Computed values

r²SCAN run on Ti2MnIn (space group P4/mmm), Tl substituting for In, 1 in 8 finished: lattice parameter along the a axis = 3.071 Å, c = 6.770 Å, mean dopant–neighbour distance over the 12 closest atoms = 3.001 Å, relative change in volume per atom = 0.273 %
PBEsol+DMFT run on orthorhombic ScFeAl (space group No. 38), neutral Vac_Fe (site 1 of 3), 36 atoms/cell finished: largest paramagnetic-state d-shell local moment at long times = 1.314 μB, largest instantaneous d-electron local moment = 2.164 μB